DFT results

cubic AlNi3 [No. 221], Cl trapped at a vacancy of Ni by PBEsol on rescaled r2SCAN geometries (remark: not checked against measurements; run without spin, though r2SCAN would give the crystal moments; the small cell strains the interstitial, raising its energy) => log10 of the vacancy-to-host-atom ratio at which half of the chlorine is trapped at 100 °C -47.0, log10 of the vacancy-to-host-atom ratio at which half of the chlorine is trapped at 400 °C -26.2, log10 of the vacancy-to-host-atom ratio at which half of the chlorine is trapped at 800 °C -16.6
trigonal Ta2N [No. 162], Cl trapped at a vacancy of Ta by PBEsol on rescaled r2SCAN geometries (remark: not checked against measurements; the lowest interstitial has a host atom off its site, which may take a high barrier to reach) => log10 of the vacancy-to-host-atom ratio at which half of the chlorine is trapped at 100 °C -62.0, log10 of the vacancy-to-host-atom ratio at which half of the chlorine is trapped at 400 °C -34.7, log10 of the vacancy-to-host-atom ratio at which half of the chlorine is trapped at 800 °C -22.1
AuAl2 [Fm-3m], Cl trapped at a vacancy of Au by RPBE on rescaled r2SCAN geometries (remark: not checked against measurements; it has a very soft mode at the vacancy, so its vibrations are rough) => log10 of the vacancy-to-host-atom ratio at which half of the chlorine is trapped at 100 °C -32.3, log10 of the vacancy-to-host-atom ratio at which half of the chlorine is trapped at 400 °C -18.3, log10 of the vacancy-to-host-atom ratio at which half of the chlorine is trapped at 800 °C -11.7
cubic Ni [No. 225], Cl trapped at a vacancy, FM spin configuration by PBEsol on rescaled RPBE geometries (remark: not checked against measurements) => log10 of the vacancy-to-host-atom ratio at which half of the chlorine is trapped at 100 °C -54.6, log10 of the vacancy-to-host-atom ratio at which half of the chlorine is trapped at 400 °C -31.3, log10 of the vacancy-to-host-atom ratio at which half of the chlorine is trapped at 800 °C -20.5